{"compound": "ZrSe2", "space_group": "No. 12", "method": "PBEsol", "density [g/cm³]": 6.660, "mean distance to the nearest neighbour [Å]": 2.703, "lattice constant a [Å]": 10.26, "lattice constant b [Å]": 3.604, "lattice constant c [Å]": 7.785, "β of the conventional cell [°]": 120.3, "experiment": "ZrSe2 (hexagonal, P-3m1): density = 5.48 g/cm³"}
{"compound": "LaCePt8In2", "space_group": "No. 115", "method": "r2SCAN", "density [g/cm³]": 15.28, "mean distance to the nearest neighbour [Å]": 2.828, "mean distance from Ce to its 16 nearest neighbours [Å]": 3.194, "mean distance from La to its 16 nearest neighbours [Å]": 3.232}
{"compound": "ordered RhCoHgAl0.5Ga0.5", "space_group": "No. 115", "method": "PBEsol", "density [g/cm³]": 11.93, "mean distance to the nearest neighbour [Å]": 2.646, "mean distance from Al to its 8 nearest neighbours [Å]": 2.650, "mean distance from Ga to its 8 nearest neighbours [Å]": 2.647}
{"compound": "Rb4Cd4O2Se3S", "space_group": "No. 1", "method": "HSE06", "density [g/cm³]": 4.742, "mean distance to the nearest neighbour [Å]": 2.518, "lattice constant a [Å]": 6.959, "lattice constant b [Å]": 7.511, "lattice constant c [Å]": 8.561, "mean distance from Se to its 3 nearest neighbours [Å]": 2.719}
{"compound": "Sc10Ag8TlCd", "space_group": "No. 139", "method": "r2SCAN", "density [g/cm³]": 6.609, "mean distance to the nearest neighbour [Å]": 2.961, "lattice constant a [Å]": 4.857, "lattice constant c [Å]": 34.70, "mean distance from Cd to its 14 nearest neighbours [Å]": 3.248, "mean distance from Tl to its 14 nearest neighbours [Å]": 3.256}
{"compound": "Co8Pt3", "space_group": "No. 12", "method": "r2SCAN", "density [g/cm³]": 13.06, "mean distance to the nearest neighbour [Å]": 2.549, "lattice constant a [Å]": 8.158, "lattice constant b [Å]": 3.668, "lattice constant c [Å]": 9.328, "β of the conventional cell [°]": 105.6}
{"compound": "CoPd2PtSe6", "space_group": "No. 148", "method": "r2SCAN", "density [g/cm³]": 8.020, "mean distance to the nearest neighbour [Å]": 2.447, "lattice constant a [Å]": 6.370, "lattice constant c [Å]": 16.63, "mean distance from Pd to its 7 nearest neighbours [Å]": 2.608, "mean distance from Pt to its 7 nearest neighbours [Å]": 2.639}
{"compound": "ordered Hf0.25Ti0.75O2", "space_group": "No. 71", "method": "HSE06", "density [g/cm³]": 5.735, "mean distance to the nearest neighbour [Å]": 1.953, "lattice constant a [Å]": 6.038, "lattice constant b [Å]": 6.540, "lattice constant c [Å]": 6.600, "mean distance from Ti to its 6 nearest neighbours [Å]": 1.963}
{"compound": "MAB phase Mo2AlB2", "space_group": "No. 65", "method": "r2SCAN", "density [g/cm³]": 7.217, "mean distance to the nearest neighbour [Å]": 2.132, "mean distance from Mo to its 6 nearest neighbours [Å]": 2.317}
{"compound": "BaSrIrBiO6", "space_group": "No. 1", "method": "PBEsol", "density [g/cm³]": 8.225, "mean distance to the nearest neighbour [Å]": 2.124, "lattice constant a [Å]": 5.816, "lattice constant b [Å]": 5.861, "lattice constant c [Å]": 5.902, "mean distance from Ba to its 12 nearest neighbours [Å]": 2.982}
{"compound": "Ba4Sr4SiGe3", "space_group": "P-43m", "method": "HSE06", "density [g/cm³]": 3.896, "mean distance to the nearest neighbour [Å]": 3.404, "lattice constant a [Å]": 7.875, "mean distance from Si to its 8 nearest neighbours [Å]": 3.403, "mean distance from Ge to its 8 nearest neighbours [Å]": 3.412}
{"compound": "B4PAsBiSb", "space_group": "No. 6", "method": "HSE06", "density [g/cm³]": 6.347, "mean distance to the nearest neighbour [Å]": 2.078, "lattice constant a [Å]": 6.125, "lattice constant b [Å]": 3.535, "lattice constant c [Å]": 11.78, "β of the conventional cell [°]": 99.98}
{"compound": "BaLaGeSn", "space_group": "No. 38", "method": "r2SCAN", "density [g/cm³]": 5.881, "mean distance to the nearest neighbour [Å]": 3.102, "mean distance from Ba to its 7 nearest neighbours [Å]": 3.481}
{"compound": "W6SeS3", "space_group": "Amm2", "method": "r2SCAN+rVV10", "density [g/cm³]": 12.52, "mean distance to the nearest neighbour [Å]": 2.536, "lattice constant a [Å]": 4.160, "lattice constant b [Å]": 4.159, "lattice constant c [Å]": 19.60, "mean distance from S to its 4 nearest neighbours [Å]": 2.438}
{"compound": "Cu2Rh2Al7", "space_group": "No. 12", "method": "r2SCAN", "density [g/cm³]": 5.604, "mean distance to the nearest neighbour [Å]": 2.461, "lattice constant a [Å]": 6.110, "lattice constant b [Å]": 7.659, "lattice constant c [Å]": 6.759, "β of the conventional cell [°]": 102.1}
{"compound": "ZnHf2O5", "space_group": "No. 63", "method": "r2SCAN", "density [g/cm³]": 7.870, "mean distance to the nearest neighbour [Å]": 2.004, "lattice constant a [Å]": 3.936, "lattice constant b [Å]": 10.27, "lattice constant c [Å]": 10.49, "mean distance from Zn to its 6 nearest neighbours [Å]": 2.189}
{"compound": "La4RuCuAu2", "space_group": "No. 25", "method": "r2SCAN", "density [g/cm³]": 8.826, "lattice constant a [Å]": 4.092, "lattice constant b [Å]": 4.702, "lattice constant c [Å]": 10.89, "mean distance from Au to its 2 nearest neighbours [Å]": 2.984}
{"compound": "Y3CuAg2", "space_group": "P4/mmm", "method": "r2SCAN", "density [g/cm³]": 6.630, "mean distance to the nearest neighbour [Å]": 3.076, "mean distance from Ag to its 8 nearest neighbours [Å]": 3.127}
{"compound": "ordered InSb0.25P0.75", "space_group": "No. 215", "method": "r2SCAN", "density [g/cm³]": 5.008, "mean distance to the nearest neighbour [Å]": 2.609, "lattice constant a [Å]": 6.068, "mean distance from P to its 4 nearest neighbours [Å]": 2.589, "mean distance from Sb to its 4 nearest neighbours [Å]": 2.751}
{"compound": "Cs2HfBr2Cl3I", "space_group": "No. 42", "method": "r2SCAN", "density [g/cm³]": 4.232, "mean distance to the nearest neighbour [Å]": 2.837, "lattice constant a [Å]": 10.90, "lattice constant b [Å]": 11.08, "lattice constant c [Å]": 10.88, "mean distance from Br to its nearest neighbour [Å]": 2.618}
{"compound": "Ga4As2PBi", "space_group": "No. 111", "method": "r2SCAN", "density [g/cm³]": 5.750, "mean distance to the nearest neighbour [Å]": 2.462, "lattice constant a [Å]": 5.787, "lattice constant c [Å]": 5.767, "mean distance from As to its 4 nearest neighbours [Å]": 2.485, "mean distance from P to its 4 nearest neighbours [Å]": 2.420}
{"compound": "Cu4CrFeSi2Se8", "space_group": "No. 38", "method": "r2SCAN", "density [g/cm³]": 5.119, "mean distance to the nearest neighbour [Å]": 2.350, "lattice constant a [Å]": 7.991, "lattice constant b [Å]": 7.992, "lattice constant c [Å]": 10.67, "mean distance from Fe to its 4 nearest neighbours [Å]": 2.485}
{"compound": "Ba2Ge6Te7Se", "space_group": "Cm", "method": "PBEsol", "density [g/cm³]": 5.910, "mean distance to the nearest neighbour [Å]": 2.774, "lattice constant a [Å]": 8.669, "lattice constant b [Å]": 8.497, "lattice constant c [Å]": 13.02, "β of the conventional cell [°]": 99.61}
{"compound": "SnPb3Se4", "space_group": "No. 12", "method": "r2SCAN+rVV10", "density [g/cm³]": 7.062, "mean distance to the nearest neighbour [Å]": 2.747, "lattice constant a [Å]": 14.24, "lattice constant b [Å]": 8.232, "lattice constant c [Å]": 9.712, "β of the conventional cell [°]": 119.3}